{"compound": "Ga₈In₃Ba₃", "space_group": "#71", "method": "r2SCAN meta-GGA", "per-atom electron population of the occupied Ga(4s) states": 1.2, "gallium 4s band centre (filled states only, Fermi level at zero) [eV]": -6.08, "per-atom electron population of the occupied Ga(4p) states": 2.2, "gallium 4p band centre (filled states only, Fermi level at zero) [eV]": -2.94}
{"compound": "Co3ZnAl2", "space_group": "P4/mmm", "method": "r2SCAN meta-GGA", "per-atom electron population of the occupied Co(3d) states": 8.1, "cobalt 3d band centre (filled states only, Fermi level at zero) [eV]": -1.69, "per-atom electron population of the occupied Zn(3d) states": 9.9, "zinc 3d band centre (filled states only, Fermi level at zero) [eV]": -7.17, "per-atom electron population of the occupied Al(3p) states": 2.4, "aluminum 3p band centre (filled states only, Fermi level at zero) [eV]": -4.21}
{"compound": "Sr₂Zn₃P₂O₁₄Te₂", "space_group": "#14", "method": "r2SCAN meta-GGA", "per-atom electron population of the occupied Te(5p) states": 1.9, "occupied Te 5p band center relative to the valence band maximum [eV]": -3.94, "per-atom electron population of the occupied O(2p) states": 5.1, "occupied O 2p band center relative to the valence band maximum [eV]": -2.65}
{"compound": "Ce2NiB10", "space_group": "Pbam", "method": "r2SCAN meta-GGA", "per-atom electron population of the occupied Ce(5d) states": 1.9, "cerium 5d band centre (filled states only, Fermi level at zero) [eV]": -4.20, "per-atom electron population of the occupied Ce(4f) states": 1.1, "cerium 4f band centre (filled states only, Fermi level at zero) [eV]": -0.73, "per-atom electron population of the occupied Ni(3d) states": 8.6, "nickel 3d band centre (filled states only, Fermi level at zero) [eV]": -3.02}
{"compound": "CuLi₈N₃", "space_group": "#12", "method": "r2SCAN meta-GGA", "per-atom electron population of the occupied Cu(3d) states": 9.5, "occupied Cu 3d band center relative to the valence band maximum [eV]": -2.53, "per-atom electron population of the occupied N(2p) states": 4.9, "occupied N 2p band center relative to the valence band maximum [eV]": -2.01}
{"compound": "C₁₆H₁₁F₃N₂O₃", "space_group": "#2", "method": "r2SCAN+rVV10", "per-atom electron population of the occupied C(2p) states": 2.7, "occupied C 2p band center relative to the valence band maximum [eV]": -5.29, "per-atom electron population of the occupied H(1s) states": 0.7, "occupied H 1s band center relative to the valence band maximum [eV]": -5.91, "per-atom electron population of the occupied O(2p) states": 4.3, "occupied O 2p band center relative to the valence band maximum [eV]": -4.53}
{"compound": "InFeBa₂O₆", "space_group": "#225", "method": "r2SCAN+U", "per-atom electron population of the occupied In(5p) states": 0.7, "indium 5p band centre (filled states only, Fermi level at zero) [eV]": -3.69, "per-atom electron population of the occupied O(2p) states": 5.1, "oxygen 2p band centre (filled states only, Fermi level at zero) [eV]": -1.80}
{"compound": "Sn₂Ni₉Te", "space_group": "#123", "method": "r2SCAN meta-GGA", "per-atom electron population of the occupied Ni(3d) states": 8.9, "nickel 3d band centre (filled states only, Fermi level at zero) [eV]": -1.93, "per-atom electron population of the occupied Sn(5s) states": 1.5, "tin 5s band centre (filled states only, Fermi level at zero) [eV]": -8.76, "per-atom electron population of the occupied Sn(5p) states": 3.0, "tin 5p band centre (filled states only, Fermi level at zero) [eV]": -4.69}
{"compound": "Al₃CuIr₂Zr₃", "space_group": "#189", "method": "r2SCAN meta-GGA", "per-atom electron population of the occupied Al(3p) states": 2.4, "aluminum 3p band centre (filled states only, Fermi level at zero) [eV]": -3.23}
{"compound": "SnCd₃Rb₄Br₁₂", "space_group": "#229", "method": "r2SCAN+rVV10", "per-atom electron population of the occupied Rb(4p) states": 6.0, "occupied Rb 4p band center relative to the valence band maximum [eV]": -10.92, "per-atom electron population of the occupied Cd(4d) states": 10, "occupied Cd 4d band center relative to the valence band maximum [eV]": -8.55, "per-atom electron population of the occupied Sn(5s) states": 1.9, "occupied Sn 5s band center relative to the valence band maximum [eV]": -5.34}
{"compound": "NpNaCs₂F₆", "space_group": "#225", "method": "r2SCAN+U", "per-atom electron population of the occupied Cs(5p) states": 5.9, "occupied Cs 5p band center relative to the valence band maximum [eV]": -9.51, "per-atom electron population of the occupied Np(6d) states": 1.0, "occupied Np 6d band center relative to the valence band maximum [eV]": -6.41, "per-atom electron population of the occupied Np(5f) states": 4.2, "occupied Np 5f band center relative to the valence band maximum [eV]": -0.28}
{"compound": "SnAu₃La₂Ge₄", "space_group": "#115", "method": "r2SCAN meta-GGA", "per-atom electron population of the occupied Sn(5s) states": 1.4, "tin 5s band centre (filled states only, Fermi level at zero) [eV]": -7.83, "per-atom electron population of the occupied Sn(5p) states": 2.4, "tin 5p band centre (filled states only, Fermi level at zero) [eV]": -4.54, "per-atom electron population of the occupied Ge(4s) states": 1.5, "germanium 4s band centre (filled states only, Fermi level at zero) [eV]": -8.94}
{"compound": "In₂Te₂S", "space_group": "#12", "method": "r2SCAN+rVV10", "per-atom electron population of the occupied In(5s) states": 1.1, "occupied In 5s band center relative to the valence band maximum [eV]": -5.61, "per-atom electron population of the occupied In(5p) states": 1.6, "per-atom electron population of the occupied Te(5s) states": 1.7, "occupied Te 5s band center relative to the valence band maximum [eV]": -10.34, "per-atom electron population of the occupied Te(5p) states": 4.3}
{"compound": "Fe₂U₃C₅", "space_group": "#139", "method": "r2SCAN meta-GGA", "per-atom electron population of the occupied U(6d) states": 2.6, "uranium 6d band centre (filled states only, Fermi level at zero) [eV]": -3.77, "per-atom electron population of the occupied U(5f) states": 2.7, "uranium 5f band centre (filled states only, Fermi level at zero) [eV]": -1.07, "per-atom electron population of the occupied Fe(3d) states": 6.6, "iron 3d band centre (filled states only, Fermi level at zero) [eV]": -2.87}
{"compound": "CoLi₂Si₂O₆", "space_group": "#43", "method": "r2SCAN+U", "per-atom electron population of the occupied Co(3d) states": 7.2, "occupied Co 3d band center relative to the valence band maximum [eV]": -2.36, "per-atom electron population of the occupied Si(3p) states": 0.9, "occupied Si 3p band center relative to the valence band maximum [eV]": -5.30, "per-atom electron population of the occupied O(2p) states": 5.2, "occupied O 2p band center relative to the valence band maximum [eV]": -3.61}
{"compound": "Ca3Au9Zn2", "space_group": "Immm", "method": "r2SCAN meta-GGA", "per-atom electron population of the occupied Au(5d) states": 9.8, "gold 5d band centre (filled states only, Fermi level at zero) [eV]": -4.58, "per-atom electron population of the occupied Zn(3d) states": 10, "zinc 3d band centre (filled states only, Fermi level at zero) [eV]": -7.68}